First-principles data

[r2SCAN on r2SCAN+rVV10 geometries] clean (110) surface of RuAl, Cl atom (bonded to Si; one of 2 alike) of intact adsorbed Si2Cl6, at a coverage of 1.00/nm² (remark: at best metastable, as a reacted form is lower): Bader atomic charge q(Cl) in the electronic ground state = -0.73 e
[B3LYP-D4/C-PCM with 12 explicit outer waters] aqueous [IrCl(H2O)5]³⁺, octahedral, doublet: ⟨d(Ir–Cl)⟩ = 2.277 Å, average Ir–OH₂ bond length = 2.032 Å, H-bond count with outer waters (solute as donor) = 10, number of HOH···solute hydrogen bonds from the outer waters = 1
[HSE06-D3(BJ)//r2SCAN+rVV10] fluorinated anatase TiO2(101) at 10.3 F/nm², reaction Ti* + 4 F* + Hacac(g) → Ti vacancy + TiF3(acac)(g) + HF(g) at a top Ti atom (originally bonded to 4 O and 2 F), surface unit cell of 1.16 nm² (remark: r2SCAN+rVV10 missed its lab check on which materials etch): ΔE_overall per atom removed = 3.61 eV
[HSE06] Si, B–vacancy pair, most stable configuration on the diffusion path (remark: a rival form or path lies close; the same calculation in r2SCAN missed its lab check): relaxation volume in charge state 0 = -22.7 Å3
[rev-vdW-DF2] Ta(CH3CH(CH2)CH3)I4 surface species on the Al-terminated (110) facet of Al3Ta (remark: some starts fell apart, so it may be short-lived): adsorbate net charge from Bader charge analysis = -2.06 e, work-function difference between the surface with and without the adsorbate, one adsorbate per 1.4 nm² = 1.01 eV, highest harmonic vibrational frequency of the adsorbate = 3005 1/cm
[transition-state theory on HSE06-D3(BJ)//r2SCAN+rVV10] α-cristobalite SiO2(101) with 4.9 single silanols per nm², etch step (*O)3Si(OCH3) + HF(g) → (*O)2SiF(OCH3) + *OH (HF breaking the Si-O back bond), 1.63 nm² cell (remark: r2SCAN+rVV10 missed its lab check on barriers): log10(r/s⁻¹) for barrier crossing per vacant site from the gas at 1 Torr and 250 °C = -7.1, log10(r/s⁻¹) for barrier crossing per vacant site from the gas at 1 Torr and 600 °C = -3.3, log10 of the elementary-step rate constant in s⁻¹ from the adsorbed state at T = 25 °C = -15.3, log10 of the elementary-step rate constant in s⁻¹ from the adsorbed state at T = 250 °C = -3.3, log10 of the elementary-step rate constant in s⁻¹ from the adsorbed state at T = 600 °C = 3.1
[r2SCAN] InP (F-43m, cubic), stretched along [100] with all other stress components relaxed to a constant 8 GPa hydrostatic pressure, stress and strain in excess of their hydrostatic values (remark: not checked against measurements; approximate; only a few wavevectors were tested): true stress at the onset of the first instability (elastic) = 16.1 GPa, relative elongation ΔL/L_0 at the first loss of stability = 18.9 %
[r2SCAN+rVV10] slab model of the orthorhombic Pca21 HfO2 (100) surface (free-standing, 4 cation layers), polar c axis, bare surfaces (remark: not checked against measurements): surface energy per unit area (mean of both faces) = 1.94 J/m^2, energy with respect to the bulk monoclinic (P21/c) phase = 809.8 meV per cation, energy of the parent bulk crystal relative to the bulk monoclinic (P21/c) phase = 44.8 meV per cation, size of the vacuum-level shift from one face to the other = 0.00 eV
[DLPNO-CCSD(T)/CBS//B3LYP-D4 plus ωB97M-V/SMD solvation] the aqueous reaction HF + SiH3(NHSiH3) → SiH3F + SiH3(NH2), undissociated molecules at 1 mol/L in pure water, no explicit solvent (remark: checked against only a few measurements; the continuum hydrates HF too weakly): free-energy change ΔG from reactants to products at 25 °C = -60.4 kJ/mol
[scalar-relativistic r2SCAN] single gas-phase pair of neutral Kr and La atoms, lowest-lying state found, central collision (b = 0), energy in the centre-of-mass frame (remark: not checked against measurements): minimum approach distance at an energy of 300 eV = 0.958 Å, minimum approach distance at an energy of 1000 eV = 0.695 Å, minimum approach distance at an energy of 3000 eV = 0.4906 Å
[PBE0-D3(BJ)//ωB97X-D3(BJ)] the gas-phase dissociative ionization e⁻ + SiH3(tBu) → SiH2(tBu) + H⁺ + 2 e⁻ (remark: not checked against measurements): thermodynamic threshold energy at 0 K = 17.36 eV
[scalar-relativistic ωB97M-V] single gas-phase pair of neutral Na and In atoms, pair energy minus the sum of the isolated-atom energies, lowest state found (remark: not checked against measurements): interaction energy ΔE_int at 1.1 Å = 61.92 eV, interaction energy ΔE_int at 1.2 Å = 40.07 eV, interaction energy ΔE_int at 1.3 Å = 26.50 eV, interaction energy ΔE_int at 1.4 Å = 17.94 eV, interaction energy ΔE_int at 1.5 Å = 12.41 eV, interaction energy ΔE_int at 1.6 Å = 8.748 eV
[LAK + Boltzmann transport with a constant mean free path] WNi4 (I4/m), r2SCAN structure (remark: not checked against measurements): orbital contribution to the transverse MR ratio (3-axis avg., B·λ = 100 T·nm) = 0.85 %, orbital contribution to the transverse MR ratio (3-axis avg., B·λ = 1000 T·nm) = 24 %, orbital Δρ_∥/ρ_0 averaged over three axes at Bℓ = 100 T·nm = 0.34 %, orbital Δρ_∥/ρ_0 averaged over three axes at Bℓ = 1000 T·nm = 15 %
[r2SCAN-D4//ωB97X-D3(BJ)] the gas-phase dissociation Co(CO)2(NO) → Co(CO)2 + NO (remark: not checked against measurements; the double hybrid and the other functionals disagree): D_0 = 2.44 eV
[ωB97M-V/SMD//B3LYP-D4] the aqueous reaction H2O + SiH(OH)2(OSiH3) → SiH3(OH) + SiH(OH)3, undissociated molecules at 1 mol/L in pure water, no explicit solvent (remark: checked against only a few measurements): free-energy change ΔG from reactants to products at 25 °C = 4.3 kJ/mol, E_el(products) − E_el(reactants) = 18.8 kJ/mol
[r2SCAN ΔSCF on r2SCAN+rVV10 geometries] bare W(110) surface, surface W atom (bonded to 10 W, and to O of the adsorbate; 0.1 Å above the adsorbate-free surface's top heavy atom) beside intact adsorbed BuOH, at a coverage of 0.88/nm² (remark: its lab check passed, but had no case like this): E_B(W 4f7/2) (E_F = 0, calibrated to one experimental line) = 31.43 eV, binding energy offset of the tungsten 4f7/2 photoemission peak from the substrate's own peak = 0.04 eV, W 4f7/2 XPS shift due to initial-state effects, measured from the substrate's own peak = 0.20 eV, W 4f7/2 final-state shift vs. the substrate line = -0.16 eV
[harmonic transition-state theory on rev-vdW-DF2] Co(PF3)* → Co* + PF3* step on aluminum/cobalt-terminated CoAl(110) (remark: this method missed its lab check on barriers; the program warned about an electronic state; the saddle has no imaginary mode on a rigid slab; an earlier saddle may be higher; the saddle is mainly another motion than the bond's breaking): log10(k_rev/s⁻¹) at 300 °C, per site at unit coverages = 6.5
[ωB97M-V//r2SCAN+rVV10] amorphous Al2O3 with 7.2 OH per nm², reaction O-H* + Ru(tmm)(CO)3 → O-Ru(CO)3(tmm·H)* (Ru(tmm)(CO)3 = tricarbonyl(trimethylenemethane)ruthenium) at a full inhibitor layer of acetylacetone (enol) (bound by Hacac + OH* → C5H7O2* + H2O; 3.6 per nm²), 1.11 nm² cell (remark: not checked against measurements; a surface atom is drawn up, over an unknown barrier; one patch of a glass that a learned potential made; the slab has a lower form): energy change of reaction from isolated reactants to adsorbed products = 1.53 eV
[scalar-relativistic r2SCAN] single gas-phase pair of neutral Ne and Hf atoms, μ < 0 if Hf is δ−, lowest-energy electronic solution found: μ at 0.25 Å separation = -3.34 D, μ at 0.3 Å separation = -0.99 D, μ at 0.35 Å separation = 1.70 D, μ at 0.4 Å separation = 1.92 D, μ at 0.45 Å separation = 1.92 D, μ at 0.5 Å separation = 1.78 D
[harmonic transition-state theory on RPBE//rev-vdW-DF2] AlH2(ads) → AlH(ads) + H(ads) on Al-terminated Al3Ti(110): base-10 logarithm of the forward reaction rate constant in s⁻¹ at 200 °C = 9.6, base-10 logarithm of the forward reaction rate constant in s⁻¹ at 300 °C = 10.2, base-10 logarithm of the forward reaction rate constant in s⁻¹ at 400 °C = 10.7, log10(k_rev/s⁻¹) at 300 °C, per site at unit coverages = 11.0
[r2SCAN-D4//ωB97X-D3(BJ)] gas-phase dissociative electron attachment e⁻ + TaF4(OiPr) → TaF3(OiPr)⁻ + F (remark: not checked against measurements): thermodynamic threshold energy at 0 K = 4.94 eV
[HSE06 ΔSCF] amorphous Al2O3 capped with amorphous HfO2, Al atom (bonded to 5 O at 1.79 to 2.19 Å; 1.7 Å from the defect's centre; 2.0 Å into the amorphous Al2O3 from the interface) at an O vacancy (charge +2; 0.3 Å into the amorphous Al2O3 from the interface) in a stack (remark: atoms' shifts narrowly missed their lab check; one small model of the interface; includes a wider rearrangement of the stack; atoms move off their sites; the defect has rebonded away from its first site; the frozen core made Al's shifts 12% off in test molecules): ΔE_B(Al 2p) relative to the same atom in the defect-free system = 0.50 eV
[PBEsol ΔSCF on r2SCAN+rVV10 geometries] Ru(0001) with one fcc-bound H atom per top-layer Ru atom, C atom (in C4H9O; bonded to 3 H and C) of reacted butanal (turned into C4H9O (with H from the slab, on Ru)), at a coverage of 0.99/nm² (remark: not checked against measurements; other products may be lower; the hole is probably overscreened in this small cell): core-level C 1s binding-energy shift (relative to C bonded to 3 H and C in gaseous butanal, after adding the adsorbate-free surface's work function) = -1.03 eV
[r2SCAN-D4//ωB97X-D3(BJ)] MgI⁻ formation by electron attachment to gas-phase MgI2 with loss of a neutral iodine atom (remark: not checked against measurements): thermodynamic threshold energy at 0 K = 1.78 eV
[r2SCAN+rVV10] LaAlO3 (amorphous), reaction La-O + HF → La-F + H-O of one molecule with one La-O bond, local geometry of one site picked for a low-energy final state: 2.22 Å bond from the attacked La (6 O ligands) to the leaving O (bound to 3 La, angles to the bond 118° and 127°) (remark: this method missed its lab check on reaction energies; a learned potential made the glass; other bonds change too; the search is unsure in glasses with a metal; the molecule falls apart with no barrier; the attacked bond doesn't fully break): reaction Gibbs energy at 25 °C and 1 bar partial pressure of each gas = -2.10 eV, reaction Gibbs energy at 400 °C and 1 bar partial pressure of each gas = -1.53 eV, reaction Gibbs energy at 900 °C and 1 bar partial pressure of each gas = -0.79 eV
[HSE06] wurtzite Al0.67Sc0.33N with Ca on 8.33% of the cation sites and O on 8.33% of the anion sites, stress-free, one quasi-random Al28Sc16Ca4N44O4 cell (remark: this method missed its lab check): computed band gap E_g (counting any defect levels) = 4.34 eV
[HISS] Si dangling bond with three Si back-bonds in the near-interface region of Si(001) covered by Al2O3, 0.9 Å into the Si from interface 1, the upper (001) face of Si against Al2O3, total charge 0, reaction: Si-H + H′2 → Si-H′ + HH′ (remark: one path at one site in one model; more than one step, with one saddle converged; the same calculation in HSE06 missed its lab check): barrier for the forward reaction = 1.89 eV, reverse energy barrier = 1.89 eV
[r2SCAN] amorphous In-Ga-Zn oxide (In:Ga:Zn = 1:1:2), In atom (bonded to 5 O; to 6 O without the defect; 3.36 Å from the defect) at interstitial H (charge -1; as H on metal; nearest metals Zn at 1.7 Å, Zn at 1.7 Å, Ga at 2.5 Å, Zn at 3.0 Å and Ga at 3.2 Å) (remark: not checked against measurements; a learned potential made the glass; usually not the lowest form at this charge; without the cell's charged background, about 0.2 eV higher per unit of positive charge; with the core hole its sign may differ): initial-state ΔBE(In 1s) vs. the In mean in the defect-free film = -0.32 eV, initial-state chemical shift of the In 1s XPS binding energy from the same atom's defect-free value = -0.27 eV
[rev-vdW-DF2] dissociation of adsorbed HCO into adsorbed CO and H on the Al/Ir-terminated IrAl(110) surface (remark: not checked against measurements): energy change of the surface reaction, each species adsorbed on its own = -1.11 eV
[binary-encounter-Bethe (BEB) theory on Hartree-Fock orbitals with an ωB97M-V threshold] gaseous Mo(CO)(PMe3), name: carbonyl(trimethylphosphine)molybdenum (remark: not checked against measurements; Hartree-Fock's electronic state may differ from DFT's): total cross section for ionization by electron impact at 50 eV = 21.1 Å², total cross section for ionization by electron impact at 70 eV = 22.1 Å², total cross section for ionization by electron impact at 100 eV = 21.3 Å², total cross section for ionization by electron impact at 200 eV = 16.8 Å², total cross section for ionization by electron impact at 500 eV = 9.78 Å², total cross section for ionization by electron impact at 1000 eV = 5.92 Å²
[DD-RSH-CAM] ZnInGaO4 (R3m, rhombohedral), Zr incorporated on the Ga sublattice: nearest-neighbor Zr-O distance (charge state +1) = 1.98 Å, magnitude of the Zr displacement from its lattice site for defect charge +1 = 0.01 Å
[harmonic transition-state theory on rev-vdW-DF2] dissociation of adsorbed CH3NH into adsorbed CH3N and H on the Hf/N-terminated HfN(100) surface (remark: this method missed its lab check on barriers; the program warned about an electronic state): base-10 logarithm of the forward reaction rate constant in s⁻¹ at 200 °C = -1.3, base-10 logarithm of the forward reaction rate constant in s⁻¹ at 300 °C = 1.4, base-10 logarithm of the forward reaction rate constant in s⁻¹ at 400 °C = 3.3, log10(k_rev/s⁻¹) at 300 °C, per site at unit coverages = 2.7